harmonic transition-state theory on rev-vdW-DF2 predicts that the reaction HCHO* → CH2* + O* on Ru(0001) precovered with 5.9 Cl per nm² (1.02 nm² cell) (remark: this method missed its lab check on clean surfaces' barriers; any barrier to entering the layer is left out) has a common logarithm of the reaction probability per surface collision from the gas phase at 300 °C, layer blocking not included of -5.4.
harmonic transition-state theory on optB88-vdW//rev-vdW-DF2 predicts that the elementary step Mo((CH3)3CN)2Cl2* → Mo(CH3C(CH2)(CH3)N)((CH3)3CN)Cl2* + H* on an Si-precovered (11.4 nm⁻²) Mo(110) slab (1.75 nm² surface supercell) (remark: the same calculation in rev-vdW-DF2 missed its lab check on clean surfaces' barriers; the surface itself rearranges; may be too fast, as any rise to the separated fragments isn't counted) has a base-10 logarithm of the reactive sticking coefficient at 300 °C of -2.1.
harmonic transition-state theory on optB88-vdW//rev-vdW-DF2 gives the reaction Rh(EtCp)(cod)* → Rh(cyclo[CH2CH2CHCHCH2CHCHCH])(EtCp)* + H* on Rh(111) precovered with 5.7 CO per nm² (1.57 nm² cell, cod: 1,5-cyclooctadiene) (remark: the same calculation in rev-vdW-DF2 missed its lab check on clean surfaces' barriers; the barrier may be too high, as the path starts above the reactants' lowest state; any barrier to entering the layer is left out; may be too fast, as any rise to the separated fragments isn't counted) a common logarithm of the reaction probability per surface collision from the gas phase at 300 °C, layer blocking not included of 0.0.